r²SCAN-D4//ωB97X-D3(BJ) run on gas-phase dissociative ionization e⁻ + CuF(dmap) → CuF + dmap⁺ (rearranged) + 2 e⁻, dmap: 1-dimethylamino-2-propoxo (remark: not checked against measurements) finished: reaction threshold energy from thermochemistry at 0 K = 8.74 eV
B2GP-PLYP-D3(BJ)//ωB97X-D3(BJ) run on HfCl2(NH2)⁻ formation through loss of neutral NH2 in DEA to gaseous HfCl2(NH2)2 (remark: not checked against measurements) finished: reaction threshold energy from thermochemistry at 0 K = 3.65 eV
B2GP-PLYP-D3(BJ)//ωB97X-D3(BJ) run on gas-phase electron-impact dissociative ionization Ti(GeH3)Cl3 + e⁻ → GeH3⁺ + TiCl3 + 2e⁻ (remark: not checked against measurements) finished: reaction threshold energy from thermochemistry at 0 K = 9.78 eV
CCSD(T)//ωB97X-D3(BJ) run on gas-phase ion-pair dissociation e⁻ + NFCl2 → NFCl⁺ + Cl⁻ + e⁻ (remark: not checked against measurements) finished: reaction threshold energy from thermochemistry at 0 K = 8.63 eV
PBE0-D3(BJ)//ωB97X-D3(BJ) run on the gas-phase dissociative electron attachment e⁻ + Si(OH)(OEt) → Si(OEt)⁻ + OH (remark: not checked against measurements) finished: reaction threshold energy from thermochemistry at 0 K = 4.58 eV
PBE0-D3(BJ)//ωB97X-D3(BJ) run on gas-phase DEA reaction SbO2(OH) + e⁻ → SbO(OH)⁻ + O (remark: not checked against measurements) finished: reaction threshold energy from thermochemistry at 0 K = 0.75 eV
r²SCAN-D4//ωB97X-D3(BJ) run on gas-phase dissociative electron attachment e⁻ + Si(NMe2)(OH) → Si(NMe2)⁻ + OH (remark: not checked against measurements; a ground state's spin is unsure) finished: reaction threshold energy from thermochemistry at 0 K = 4.67 eV
ωB97M-V//ωB97X-D3(BJ) run on gas-phase DEA reaction SnCl3 + e⁻ → SnCl2⁻ + Cl (remark: not checked against measurements) finished: reaction threshold energy from thermochemistry at 0 K = 0.25 eV
CCSD(T)//ωB97X-D3(BJ) run on gas-phase ion-pair formation e⁻ + WO2(NMe2) → WO(NMe2)⁺ + O⁻ + e⁻ (remark: not checked against measurements; a ground state's spin is unsure) finished: reaction threshold energy from thermochemistry at 0 K = 13.26 eV
PBE0-D3(BJ)//ωB97X-D3(BJ) run on dissociative electron attachment to gas-phase Hf(O)H yielding O⁻ and HfH (remark: not checked against measurements) finished: reaction threshold energy from thermochemistry at 0 K = 6.46 eV
CCSD(T)//ωB97X-D3(BJ) run on the gas-phase dissociative electron attachment e⁻ + 4-NCC6H4NH2 → C7H4N (SMILES N#Cc1cc[c]cc1) + NH2⁻, parent molecule: 4-aminobenzonitrile (remark: not checked against measurements) finished: reaction threshold energy from thermochemistry at 0 K = 3.78 eV
ωB97M-V//ωB97X-D3(BJ) run on reaction MoO2S(g) + e⁻ → MoO2⁺(g) + S(g) + 2e⁻ (remark: not checked against measurements) finished: reaction threshold energy from thermochemistry at 0 K = 12.64 eV